Simulation summary

With r2SCAN, we obtain for Mn at the coincidence interface of Cu(111) with Ta-terminated trigonal Ta2N(0001) (substituting on the most compressed Cu site, one solute atom per 0.72 nm², matched at 13:9 surface cells, rotated by 13.9°, Ta2N strained by -1.2% and -1.2%) (remark: not checked against measurements; an idealized interface, with no sites tried inside the Ta2N) an E_seg relative to a substitutional site in bulk Cu (negative if bound) of 0.31 eV.

With scalar-relativistic r2SCAN, we obtain for a free pair of neutral silicon and cobalt atoms (lowest electronic state found, classical scattering, repulsive part of the potential, Si projectile on a stationary Co target, lab-frame energy) (remark: not checked against measurements) a Sn at 148 eV of 181 eV Å², a Sn at 443 eV of 334 eV Å², a Sn at 1477 eV of 548 eV Å² and a Sn at 4430 eV of 758 eV Å².

Calculations on the encounter complex of IrCl(CO)2 and NH3 en route to the oxidative-addition product IrH(NH2)Cl(CO)2 in the gas phase (calculated as a singlet) with PBE0-D3(BJ)//ωB97X-D3(BJ) (remark: not checked against measurements) yield a H − H(separated reactants) at 298 K of -161.4 kJ mol⁻¹.

Calculations on CH2OH* → CH2* + OH* on the N-terminated ε-TaN(10-11) surface with RPBE//rev-vdW-DF2 yield an energy barrier for the surface reaction from the adsorbed initial state of 0.42 eV.